[r²SCAN] GaAs (space group F-43m) doped with 3.4×10²⁰ cm⁻³ Zn occupying 1.56% of the Ga sublattice, periodic array of neutral dopants, at the undoped r2SCAN lattice, no spin-orbit coupling (remark: the same calculation in HSE06 missed its lab check): shift of the absorption onset to higher energy on adding as many holes to the rigid bands of the undoped host = 0.284 eV, hole optical mass from rigid-band filling of the pure host to the same carrier concentration = 0.396 m₀, rigid-band unscreened plasma energy of the pristine host at equal hole density = 1.09 eV
[ωB97M-V//ωB97X-D3(BJ)] gas-phase abstraction TaH3Cp2 + H → TaH2Cp2 + H2: Eckart-barrier tunneling enhancement factor at the highest saddle point at 100 °C = 1, Eckart-barrier tunneling enhancement factor at the highest saddle point at 200 °C = 1, Eckart-barrier tunneling enhancement factor at the highest saddle point at 300 °C = 1, Eckart-barrier tunneling enhancement factor at the highest saddle point at 400 °C = 1
[r2SCAN+rVV10] polar o-ZrO2 co-doped with cation-site Ta (6.25%) and anion-site N (3.12%), stress-free, one quasi-random Zr30Ta2O62N2 cell, single domain, axis 1 the long one and 3 along the polarization as counted from fluorite (remark: not checked against measurements): elastic tensor component C44 = 88 GPa, elastic tensor component C55 = 89 GPa, elastic tensor component C66 = 125 GPa
[HSE06 (partly with r2SCAN force constants) + T-matrix and Boltzmann transport] B1 MgO, B dopant on an O site (B_O), charge +3, B relaxed off the site, like an interstitial beside a vacancy, no free-carrier scattering, 1e20 defects/cm³ (remark: the same calculation in r2SCAN missed its lab check on dopants that give free carriers; the defect's scattering is probably a little low): ⟨τ_ph-def⁻¹⟩ at 2 THz = 9.4 ns⁻¹, ⟨τ_ph-def⁻¹⟩ at 3 THz = 47 ns⁻¹, ⟨τ_ph-def⁻¹⟩ at 4 THz = 140 ns⁻¹, ⟨τ_ph-def⁻¹⟩ at 6 THz = 250 ns⁻¹, ⟨τ_ph-def⁻¹⟩ at 8 THz = 230 ns⁻¹, ⟨τ_ph-def⁻¹⟩ at 12 THz = 270 ns⁻¹
[r2SCAN+rVV10] a free-standing (-101) film of 8 cation layers cut from monoclinic (P21/c) ZrO2, with 3 NH3 taken up on each face per 35 Å² cell (remark: not checked against measurements): E_surf (mean of both faces, relative to the crystal and free NH3 at 0 K) = 0.32 J/m², relative energy (references: bulk monoclinic P21/c and free NH3, 0 K) = 87.1 meV per cation, E_ads per NH3 on the clean slab (negative if exothermic) = -0.985 eV
[binary-encounter-Bethe (BEB) theory on Hartree-Fock orbitals with an ωB97M-V threshold] gaseous Ni(CO)2(SMe2), name: dicarbonyl(dimethyl sulfide)nickel (remark: not checked against measurements; its ionization threshold is unsure; Hartree-Fock's electronic state may differ from DFT's): maximum total electron-impact ionization cross section = 16.7 Å², position of the maximum in the electron ionisation cross-section = 94 eV
[transition-state theory on ωB97M-V//r2SCAN+rVV10] dried amorphous SiO2, with strained, exposed Si and 1.4 free OH per nm², reaction SnCl4 → SnCl3* + Cl* (opening one of the surface's Si-O bonds), 1.45 nm² cell, gas at 10 Pa (remark: r2SCAN+rVV10 missed its lab check on sticking probabilities; an unconfirmed saddle; one patch of a glass that a learned potential made; the slab has a lower form; with estimated vibrations): log10 of the net turnover frequency in s⁻¹ at 150 °C, neglecting competing reactions = 2.2, log10 of the net turnover frequency in s⁻¹ at 250 °C, neglecting competing reactions = 1.8, log10 of the net turnover frequency in s⁻¹ at 350 °C, neglecting competing reactions = 1.5, log10 of the net turnover frequency in s⁻¹ at 450 °C, neglecting competing reactions = 1.4
[r2SCAN+rVV10] 4-layer stack of InSe in AbbA CaaC BccB CbbC stacking, sites lettered from the bottom, anions in capitals: interlayer distance between the facing atomic planes of layers 1 and 2 from the bottom = 3.119 angstrom, interlayer distance between the facing atomic planes of layers 2 and 3 from the bottom = 3.112 angstrom, interlayer distance between the facing atomic planes of layers 3 and 4 from the bottom = 3.164 angstrom
[LAK on r2SCAN geometries] amorphous Ga-Zn oxide (Ga:Zn = 1:1), Ga atom (bonded to 4 O; 2.36 Å from the defect) at an O vacancy (charge +2; the missing O was bonded to 2 Ga and 2 Zn; nearest metals Ga at 1.8 Å, Ga at 2.4 Å, Zn at 2.5 Å, Zn at 2.8 Å and Zn at 2.8 Å) (remark: such values missed their lab check; a learned potential made the glass; includes a lasting rearrangement of the glass): gallium-71 quadrupolar coupling C_Q = -13.9 MHz
[HSE06 (partly with r2SCAN force constants) + T-matrix and Boltzmann transport] diamond cubic Si in Fd-3m, interstitial Fe, neutral, 2 unpaired electrons, 1e20 defects/cm³ (remark: the same calculation in r2SCAN missed its lab check; leaves out scattering by the defect's spin or reorientation; from a small supercell, whose images affect the defect strongly): lattice thermal conductivity (LTC) at T = 200 K = 146 W/m·K, lattice thermal conductivity (LTC) at T = 400 K = 74.4 W/m·K, lattice thermal conductivity (LTC) at T = 600 K = 51.2 W/m·K
[r2SCAN+rVV10] rocksalt-structured GaN with 4.17% of its cation sites taken by Ca and 4.17% by Si, stress-free, one quasi-random Ga44Ca2Si2N48 cell: volume per cation site = 18.92 Å³
[r²SCAN] amorphous In-Zn mixed oxide with a molar In-to-Zn ratio of 5:1, O atom (bonded to 3 In; 3.45 Å from the defect) at an O vacancy holding one H (charge +1; as H on metal; the missing O was bonded to 4 In; nearest metals In at 2.0 Å, In at 2.2 Å, In at 2.8 Å, In at 3.0 Å and In at 3.6 Å) (remark: such values missed their lab check; a learned potential made the glass): C_Q (e²qQ/h) of ¹⁷O = 3.72 MHz, η_Q = 0.15